MoRu (P-6m2), (11-20) surface, 5.5 Å film
functional: DFT-PBE
electronic density of states near the Fermi level (within about 0.2 eV): 1.189 states/eV per atom

CuO (P42/mmc), (101) surface, 10.1 Å film
functional: LDA+U
electronic density of states near the Fermi level (within about 0.2 eV): 0.506 states/eV per atom

ordered NbAs$_{0.5}$P$_{0.5}$ (#44), (010) surface plane, 5.1 Å slab
functional: DFT-PBE
electronic density of states near the Fermi level (within about 0.2 eV): 0.965 states/eV per atom

NbWTe4 (Cm)
functional: PBE+D3(BJ)
electronic density of states near the Fermi level (within about 0.2 eV): 0.520 states/eV per atom

LaSbTe (P4/nmm)
functional: PW91
remark: doubtful
electronic density of states near the Fermi level (within about 0.2 eV): 0.220 states/eV per atom

ordered W$_{0.5}$Mo$_{0.5}$Si$_{2}$ (#12), (100) surface plane, 3.9 Å slab
functional: DFT-PBE
electronic density of states near the Fermi level (within about 0.2 eV): 1.127 states/eV per atom

TiGeSi (C2/c)
functional: RPBE
electronic density of states near the Fermi level (within about 0.2 eV): 0.354 states/eV per atom

ω-Ti
functional: DFT-PBE
electronic density of states near the Fermi level (within about 0.2 eV): 0.965 states/eV per atom
average v$_{F}$: 2.181 10⁵ m/s

Li$_{3}$Ag (#225), (110) surface plane, 11.3 Å slab
functional: AM05
remark: doubtful
electronic density of states near the Fermi level (within about 0.2 eV): 0.418 states/eV per atom

fluorite-type PtAl$_{2}$ (#225), (111) surface plane, 3.4 Å slab
functional: DFT-PBE
electronic density of states near the Fermi level (within about 0.2 eV): 0.548 states/eV per atom

SnPtSe$_{4}$ (#12)
functional: DFT-PBE
electronic density of states near the Fermi level (within about 0.2 eV): 0.114 states/eV per atom

Cs$_{2}$Rb (#69), (010) surface plane, 11.3 Å slab
functional: DFT-PBEsol
remark: doubtful
electronic density of states near the Fermi level (within about 0.2 eV): 1.106 states/eV per atom

ordered GaAs$_{0.5}$Sb$_{0.5}$ (#160)
functional: DFT-PBE
remark: doubtful
electronic density of states near the Fermi level (within about 0.2 eV): 0.028 states/eV per atom

orthorhombic RuB$_{2}$, (100) surface plane, 10.0 Å slab
functional: DFT-PBEsol
electronic density of states near the Fermi level (within about 0.2 eV): 0.281 states/eV per atom

BeHg$_{2}$Zn (#4)
functional: DFT-PBEsol
electronic density of states near the Fermi level (within about 0.2 eV): 0.276 states/eV per atom

FeNiTe$_{2}$ (#164)
functional: DFT-PBE
electronic density of states near the Fermi level (within about 0.2 eV): 0.971 states/eV per atom
average v$_{F}$: 2.906 10⁵ m/s

HfNb2TiC4 (C2/m), (010) surface, 4.7 Å film
functional: DFT (LDA)
electronic density of states near the Fermi level (within about 0.2 eV): 0.591 states/eV per atom

WPb2 (P6222)
functional: DFT (r2SCAN)
electronic density of states near the Fermi level (within about 0.2 eV): 0.602 states/eV per atom

Cu, film with its surfaces parallel to the (001) planes, around 11 angstroms thick, outermost copper swapped out for gold
functional: PBE+D3(BJ)
electronic density of states near the Fermi level (within about 0.2 eV): 0.295 states/eV per atom

ordered PdGe$_{0.5}$Si$_{0.5}$ (#51)
functional: DFT-PBEsol
electronic density of states near the Fermi level (within about 0.2 eV): 0.243 states/eV per atom

Au (I4/mmm), (001) surface, 8.6 Å film
functional: WC+SOC
remark: doubtful
electronic density of states near the Fermi level (within about 0.2 eV): 0.342 states/eV per atom

MnGaGe (#129), (001) surface plane, 11.7 Å slab
functional: DFT-PBE
electronic density of states near the Fermi level (within about 0.2 eV): 0.503 states/eV per atom
maximum atom-resolved spin moment: 2.195 μB

TiNbO4 (Cmmm)
functional: DFT (r2SCAN)
electronic density of states near the Fermi level (within about 0.2 eV): 0.558 states/eV per atom

HfZrTaSe$_{6}$ (#8)
functional: optB86b-vdW
electronic density of states near the Fermi level (within about 0.2 eV): 0.324 states/eV per atom

Zr$_{2}$Si (#140), (101) surface plane, 4.1 Å slab
functional: RPBE
electronic density of states near the Fermi level (within about 0.2 eV): 1.045 states/eV per atom

ordered In$_{0.5}$Ga$_{0.5}$ (#221)
functional: DFT (LDA)
electronic density of states near the Fermi level (within about 0.2 eV): 0.403 states/eV per atom
average v$_{F}$: 14.41 10⁵ m/s

PtNi$_{3}$Al$_{4}$ (#65), (100) surface plane, 14.6 Å slab
functional: DFT-PBE
electronic density of states near the Fermi level (within about 0.2 eV): 0.438 states/eV per atom

ordered Hf$_{0.5}$Ti$_{0.5}$N (#129), (100) surface plane, 9.4 Å slab
functional: rev-vdW-DF2
electronic density of states near the Fermi level (within about 0.2 eV): 0.392 states/eV per atom

ZrTiC (#160), (11$\bar{2}$0) surface plane, 8.0 Å slab
functional: PW91
electronic density of states near the Fermi level (within about 0.2 eV): 0.887 states/eV per atom

alpha-MoB$_{2}$ (#191), (11$\bar{2}$0) surface plane, 6.0 Å slab
functional: DFT-PBEsol
electronic density of states near the Fermi level (within about 0.2 eV): 0.533 states/eV per atom

bct Sn (#139), (110) surface plane, 10.0 Å slab
functional: DFT (LDA)
electronic density of states near the Fermi level (within about 0.2 eV): 0.487 states/eV per atom

WTe$_{2}$ (#31), free-standing 2D crystal, layer count 2
functional: DFT (LDA)
electronic density of states near the Fermi level (within about 0.2 eV): 0.203 states/eV per atom